Task: estimate the DFT-r2SCAN result for monoclinic Ni2IrCu2Zn2 in C2/m.
Answer: colour CIELAB (L*) 83, colour CIELAB (a*) 1, colour CIELAB (b*) 2 and colour CIELAB (C*) 2

Task: estimate the DFT-r2SCAN result for LaRuAs2 in I4/mmm.
Answer: colour CIELAB (L*) 77, colour CIELAB (a*) -2, colour CIELAB (b*) 5 and colour CIELAB (C*) 6

Q: What does r²SCAN+rVV10 give for monoclinic Hf2Te3 in P21/m?
A: The colour CIELAB (L*) is 65, the colour CIELAB (a*) is 2, the colour CIELAB (b*) is -4 and the colour CIELAB (C*) is 4.

Q: What does DFT-r2SCAN give for SrCaZn2Si2 in P-3m1?
A: The colour CIELAB (L*) is 78, the colour CIELAB (a*) is -5, the colour CIELAB (b*) is 13 and the colour CIELAB (C*) is 14.

Q: What does DFT-r2SCAN give for hexagonal GaTaSe2 in P-6m2?
A: The colour CIELAB (L*) is 68, the colour CIELAB (a*) is 1, the colour CIELAB (b*) is 3 and the colour CIELAB (C*) is 4.

Q: What does DFT-r2SCAN give for rhombohedral LaRu2PdGa4 in R-3m?
A: The colour CIELAB (L*) is 75, the colour CIELAB (a*) is 2, the colour CIELAB (b*) is 1 and the colour CIELAB (C*) is 3.

Q: What does DFT-r2SCAN give for hexagonal GdRhIn in P-62m?
A: The colour CIELAB (L*) is 76, the colour CIELAB (a*) is 2, the colour CIELAB (b*) is -2 and the colour CIELAB (C*) is 2.

Q: What does DFT-r2SCAN give for tetragonal Ta2VPtN in P4/mmm?
A: The colour CIELAB (L*) is 78, the colour CIELAB (a*) is -3, the colour CIELAB (b*) is 1 and the colour CIELAB (C*) is 3.

Task: estimate the DFT-r2SCAN result for tetragonal HfRhCuZn in I-4m2.
Answer: colour CIELAB (L*) 77, colour CIELAB (a*) 1, colour CIELAB (b*) 6 and colour CIELAB (C*) 6

Task: estimate the DFT-r2SCAN result for orthorhombic Sr4RhCu3 in Pmm2.
Answer: colour CIELAB (L*) 76, colour CIELAB (a*) 0.00, colour CIELAB (b*) 4 and colour CIELAB (C*) 4

Task: estimate the DFT-r2SCAN result for monoclinic Ba2ZnSi in P21/m.
Answer: colour CIELAB (L*) 69, colour CIELAB (a*) 0.00, colour CIELAB (b*) -4 and colour CIELAB (C*) 4

Q: What does DFT-r2SCAN give for tetragonal Sr4PdPt in I41/amd?
A: The colour CIELAB (L*) is 87, the colour CIELAB (a*) is -12, the colour CIELAB (b*) is 27 and the colour CIELAB (C*) is 30.

Q: What does DFT-r2SCAN give for tetragonal PrPd2As2 in I4/mmm?
A: The colour CIELAB (L*) is 75, the colour CIELAB (a*) is 2, the colour CIELAB (b*) is 3 and the colour CIELAB (C*) is 4.

Q: What does DFT-r2SCAN give for orthorhombic CaAgGa2 in Cmcm?
A: The colour CIELAB (L*) is 82, the colour CIELAB (a*) is 0.00, the colour CIELAB (b*) is 4 and the colour CIELAB (C*) is 4.

Task: estimate the DFT-r2SCAN result for tetragonal YNb2Ir2 in I4/mmm.
Answer: colour CIELAB (L*) 74, colour CIELAB (a*) -2, colour CIELAB (b*) 1 and colour CIELAB (C*) 2

Q: What does r²SCAN+rVV10 give for LiYbBi in Pnma?
A: The colour CIELAB (L*) is 68, the colour CIELAB (a*) is -1, the colour CIELAB (b*) is -6 and the colour CIELAB (C*) is 6.